HfSSe, sheet by DFT (LDA) (remark: doubtful) -> CBM depth below vacuum 5.30 eV
WRe2S3Se3, sheet by HSE06@PBE (remark: doubtful) -> CBM depth below vacuum 4.02 eV
GaS, sheet, +0.8% uniaxial strain in its plane, at right angles to a shortest lattice vector by HSE06@PBE -> CBM depth below vacuum 3.54 eV
VS2, 2D slab by RPBE -> CBM depth below vacuum 5.77 eV
MoSeTe, sheet by RPBE (remark: doubtful) -> CBM depth below vacuum 3.49 eV
BiSn2PCl2, 2D slab by DFT (r2SCAN) (remark: doubtful) -> CBM depth below vacuum 4.09 eV
MoTe2, 2D slab, +2.4% uniaxial strain along the shortest lattice vector by DFT-PBEsol -> CBM depth below vacuum 3.86 eV
Sb4Se3S3, 2D slab by r2SCAN+rVV10 (remark: doubtful) -> CBM depth below vacuum 3.79 eV
BiSnSbTe4, 2D slab by HSE06@PBE (remark: doubtful) -> CBM depth below vacuum 4.11 eV
Sn3CdO4, 2D slab, lattice parameters set to PbSn3O4 values by DFT-PBEsol (remark: doubtful) -> CBM depth below vacuum 2.82 eV
WMoSe4, 2D slab by DFT (r2SCAN) -> CBM depth below vacuum 5.23 eV
MoWTe4, 2D slab by PBE0@PBE -> CBM depth below vacuum 2.92 eV
SnZrS4, 2D slab by revPBE -> CBM depth below vacuum 6.21 eV
MgSnO2, 2D slab, +3% uniaxial strain along the shortest lattice vector by PBE+D3 (remark: doubtful) -> CBM depth below vacuum 0.84 eV
MoWO6, 2D slab, +2.4% uniaxial strain along the shortest lattice vector, other dimensions fixed by HSE06@PBE (remark: doubtful) -> CBM depth below vacuum 6.49 eV
Ga2AlLi3S6, 2D slab by DFT-PBE -> CBM depth below vacuum 4.20 eV